Computed values

When ordered Cd0.25Zn0.75Te (P-43m) is calculated with AMSET without the carriers' screening of phonons (r2SCAN's bands fitted to HSE06's, with spin-orbit coupling), the S (AMSET, n_e = 10¹⁹ cm⁻³, T = 900 K) is -185 μV K⁻¹, the polar optical phonon scattering rate of electrons in the pure crystal at 900 K is 81.1 per ps, the relative contribution of polar optical phonons to electron scattering in the pure crystal at 900 K is 93 % and the n-type electrical conductivity from AMSET at a carrier density of 10¹⁹ cm⁻³ and T = 900 K is 165 S/cm.

We ran r2SCAN+rVV10 on the Ca2Au3In5 (010) surface (Cmc21) and found that its vacuum work function is 4.25 eV.

We ran r2SCAN+rVV10 on perovskite rubidium manganese fluoride and found that its theoretical density is 4.39 g/cm3, its ΔE vs. competing phases is -30 meV/atom and its cohesive energy E_c is 4.43 eV atom⁻¹. When it is measured, the density is 4.317 g/cm³ (cubic perovskite, 300 K, X-ray density).

We ran DFT-r2SCAN on the (110) surface of ScPt2Si (Cmcm) and found that its vacuum work function is 3.07 eV.

We ran DFT-r2SCAN on the CF-type monocalcium aluminate (001) surface and found that its surface energy γ is 1.73 J m-2.

When the D019 La3Al (10-10) surface is calculated with DFT-r2SCAN, the surface energy γ is 0.79 J m-2.

When CaGeN2 (I-42d) is calculated with HSE06+D3, the enthalpy of formation is -0.83 eV atom⁻¹.

We ran DFT-r2SCAN on the CuZn2InS4 (100) surface (Pmn21) and found that its surface energy γ is 0.50 J m-2.

When SrCa2Ag4 (Immm) is calculated with DFT-r2SCAN, the enthalpy of formation is -0.29 eV atom⁻¹.

When Hf4AlC2 (P63/mmc) is calculated with r2SCAN+rVV10, the theoretical density is 11.12 g/cm3, the ΔE vs. competing phases is 61 meV/atom, the cohesive energy E_c is 7.36 eV atom⁻¹ and the density of states at the Fermi energy is 0.33 per eV per atom.

We ran DFT-HSE06 on BaGa2Se4 (Cccm) and found that its theoretical E_g^dir is 2.98 eV, its theoretical density is 4.75 g/cm3 and its ΔE vs. competing phases is -43 meV/atom. In experiments on it, the density is 4.78 g/cm³ (SrAl2Se4 type, directly measured density).

We ran DFT-r2SCAN on the MnFeCo6 (100) surface (P4/mmm) and found that its surface energy γ is 2.33 J m-2.

When the (331) surface of W3Mo (Fm-3m) is calculated with DFT-r2SCAN, the surface energy γ is 3.63 J m-2.

We ran DFT-r2SCAN on Li2SiO3 (Cmc21) and found that its lattice thermal conductivity κ_a at 300 K from r2SCAN BTE calculations is 10.89 W m⁻¹ K⁻¹, its phonon thermal conductivity along b at 300 K from r²SCAN Boltzmann transport calculations is 12.65 W m⁻¹ K⁻¹, its κ_L,c(300 K) from DFT (r2SCAN) + phonon BTE is 16.25 W m⁻¹ K⁻¹, its MFP below which phonons contribute 50% of κ_lat at 300 K (r²SCAN, BTE) is 45.7 nm, its directionally averaged lattice thermal conductivity κ_l at 300 K for a monoisotopic composition (Peierls–Boltzmann equation, r2SCAN) is 13.45 W m⁻¹ K⁻¹ and its four-phonon scattering rate of heat-carrying phonons normalized to their total rate at 300 K (Boltzmann equation, r2SCAN functional) is 6.8 %.

When Ru3Al2Si (Immm) is calculated with DFT-r2SCAN, the enthalpy of formation is -0.76 eV atom⁻¹.

We ran r2SCAN+rVV10 on the PbAl2Br8 (021) surface (C2/m) and found that its surface energy γ is 0.16 J m-2.